We ran DFT (r2SCAN) on the recoil ejection of TiO3 from the surface of initially bare TiN(100), then modified (N replaced by O: 8.4 per nm²) (kick along the outward normal to the group TiO3 as a whole with ligands that it shared with its neighbours, which has 2 Ti-N and 12 O-Ti bonds to the surface and whose Ti lies 0.36 Å below the highest atom, 0.71 nm² cell at 0 K) and found that its mean length of its Ti–N bonds with the surface prior to the kick is 2.01 Å, its mean length of its O–Ti bonds with the surface prior to the kick is 2.18 Å, its mean r(Ti-O) in the group before the kick is 2.16 Å, its net Bader (AIM) charge on the group in the pre-recoil state is -2.67 e, its pre-recoil Bader charge QB of the Ti that receives the kick is 1.64 e and its mean Bader charge on the bonded N neighbors before the kick is -1.81 e.